Computed values

Hf2VSe3Te3 (Cm) / vdW-DF-cx / magnetic moment per atom 0.2 μB/atom
(0 1 0) Sr₂SiO₄ surface (Fddd), 5.1 Å slab / r2SCAN / ionization potential (IP) 5.2 eV
Ca₂RhPt₃Sn₄ (P4̄m2) / PBEsol / electronic density of states near the Fermi level (within about 0.4 eV) 0.459 states/eV per atom
Ag₂IrF₆ (P3̄1m), Pb-for-Ag substitution (Pb_Ag), dopant: Pb, 16.7% / HSE03 / total magnetic moment per cell 2 Bohr magnetons / maximum local spin moment 0.415 Bohr magnetons
PdSe6Br2 (P-1), S substituting for Br, 1 in 6 / DD-r²SCANH / theoretical electronic gap between occupied and empty levels 0.871 eV / total magnetic moment per cell 1 Bohr magnetons / maximum local spin moment 0.331 Bohr magnetons
HfCo₆Zn₅, thin film exposing the (010) face, roughly 12 Å in thickness, corresponding to a {110} face of the cubic parent / PBEsol+DMFT / theoretical band-gap energy 0.0 eV
Ni₅Cu₃In₄ (P3m1), Sn-for-In substitution (Sn_In) (next to 3 Cu, 3 In and 8 Ni), 1 in every 12 substituted / r2SCAN / electronic density of states near the Fermi level (within about 0.4 eV) 0.533 states/eV per atom
L12 NbRu₃ (Pm3̄m), Co-for-Ru substitution (Co_Ru), dopant: Co, 8.33% / r2SCAN / electronic density of states near the Fermi level (within about 0.4 eV) 1.059 states/eV per atom
IrRhZnAl (F4̄3m), Pt-for-Rh substitution (Pt_Rh), 1 in every 8 substituted / r2SCAN / lattice constant a 5.981 Å / mean dopant-site bond length (CN = 8) 2.620 Å / relative change in volume per atom 0.329 %
TlSe-type In₀.₅Ga₀.₅Te (I4/mcm), Pt-for-Ga substitution (Pt_Ga), 1 in every 8 substituted / r2SCAN / lattice constant a 8.388 Å / unit-cell edge length c 6.925 Å / mean dopant-site bond length (CN = 4) 2.620 Å / relative change in volume per atom -1.564 %
Ca₂La₂Pd₂CuAg (Cm) / AM05 / theoretical band-gap energy 0.0 eV
AgAuSb2Te2 (Cm) / r2SCAN / B0 29 GPa
CrRu₅ (P1) / SOGGA / cell volume per atom 13 Å3/atom
(112̄0) ordered Mg₀.₂₅Cd₀.₅Zn₀.₂₅S surface (R3m), 6.0 Å slab / r²SCAN+SOC (remark: doubtful: it includes the strain energy of another functional's geometry) / γ_surf 0.5 J m-2
Ba₂Pt₃AuGa₄ (P4̄m2), Pd-for-Pt substitution (Pd_Pt) (4-fold site), 1 in every 12 substituted / N12 / electronic density of states near the Fermi level (within about 0.4 eV) 0.549 states/eV per atom
SrInBi₂ (P4/mmm), neutral interstitial O atom (Oᵢ), 32-atom simulation cell / r²SCAN+D4 / electronic density of states near the Fermi level (within about 0.4 eV) 0.432 states/eV per atom
NiAg2Cu4 (R3m), (11-20) surface, 5.3 Å film / HSEsol (remark: doubtful) / workfunction 4.2 eV
ZrAuGa, thin film exposing the (110) face, thickness t ≈ 13 Å / PBEsol / workfunction 4.0 eV
(1 0 0) Ti₂Si surface (I4/mcm), 15.2 Å slab / optB88-vdW / electronic density of states near the Fermi level (within about 0.2 eV) 0.781 states/eV per atom
Rb2In2PoTe (P-1) / HSE06 (remark: doubtful: it includes the strain energy of another functional's geometry) / energy relative to the composition-weighted average of RbInPo and RbInTe in their Cmcm forms 1.776 meV/atom
NbMo₅ (C2/m), W-for-Nb substitution (W_Nb), 1 in every 6 substituted / MACE-MPA-0 (machine-learned potential) / substitutional energy 0.3 eV
WRhPt₁₄ (P4/mmm), neutral missing Pt atom (v_Pt) (site 2 of 5), 32-atom host supercell, chemical potentials taken from the elemental phases / HSE06 (remark: doubtful: it includes the strain energy of another functional's geometry) / energy of formation 1.2 eV
LaYMn₄Si₄ (P4/mmm), Re-for-Mn substitution (Re_Mn), 1 in every 12 substituted / r2SCAN / electronic density of states near the Fermi level (within about 0.4 eV) 0.567 states/eV per atom / spin polarization near EF -20.98 % / total magnetic moment per cell 25.97 Bohr magnetons / maximum local spin moment 3.034 Bohr magnetons
Mg2AlTaN4 (Pmn21), C substituting for N (site 3 of 3), 1 in 16 / PBEsol / total magnetic moment per cell 1 Bohr magnetons / maximum local spin moment 0.396 Bohr magnetons